Pb incorporated on the As sublattice (Pb_As) in SnCu5As (space group #123) (1 in 4) was studied in DFT-PBEsol, where its electronic density of states near the Fermi level (within about 0.4 eV) equals 0.295 states/eV per atom.
Within B3LYP, Ca4GeSe5 (space group #79) is found to have a theoretical largest eigenvalue gap in the neighborhood of the Fermi level of 3.658 eV and a theoretical HOMO-LUMO gap of 3.658 eV.
Within SevenNet-0 (machine-learned potential), CuMg2Ca2 (space group #166) (remark: without LO-TO splitting) is found to have a maximum zone-center phonon frequency (no LO-TO splitting) of 221 1/cm.
Within DFT-PBEsol, In substituting for Cd in Cu2CdSnTe4 (space group I-42m) (1 in 4) is found to have a substitutional energy of 0.4 eV.
Ca3Y3P3Te2S (space group Cm) was studied in DFT-PBEsol, where its polycrystalline P-wave velocity equals 5.252 km s⁻¹, its v_t (polycrystal) equals 3.122 km s⁻¹ and its Debye temperature (elastic) equals 351.5 K.
Within DFT-PBEsol, Sn2Au2PdSb2 (space group #12) is found to have an electronic density of states near the Fermi level (within about 0.2 eV) of 0.424 states/eV per atom, an isotropic shear modulus μ (Hill approximation) of 28.79 GPa, a Young's modulus (Voigt–Reuss–Hill average) of 78.06 GPa, a Poisson's ratio from the Hill-averaged bulk and shear moduli of 0.355, a polycrystalline P-wave velocity of 3.543 km s⁻¹ and a v_t (polycrystal) of 1.678 km s⁻¹.
La10Co2InSn (space group I4/mmm) was studied in DFT-PBEsol (remark: doubtful: the cell and its end members may not have kept one structure), where its ΔH_mix relative to La5CoSn (P4/mmm) and La5CoIn (P4/mmm) equals -0.962 meV per atom.
ordered Mg0.4Cd0.6Se0.4Te0.6 (space group #8) was studied in DFT-r2SCAN, where its heat of formation equals -0.9 eV per atom.
Within TM, WSi2C3 (space group P3m1) is found to have an electronic density of states near the Fermi level (within about 0.4 eV) of 0.311 states/eV per atom.
Within DFT-r2SCAN, the (100) AcOBr surface (space group #129) (4.3 Å film) is found to have an IP of 6.8 eV.
Gd substituting for Y in Y2ScIn3Se6 (space group C2/m) (1 in 6) was studied in DFT-HSE06, where its theoretical largest eigenvalue gap in the neighborhood of the Fermi level equals 1.021 eV, its total magnetization of the cell equals 7 μB and its highest spin magnetic moment among all atomic sites equals 7.040 μB.
The (010) surface of ScNiGe (space group Pnma) (8.1 Å film) was studied in DFT-r2SCAN, where its WF equals 4.0 eV.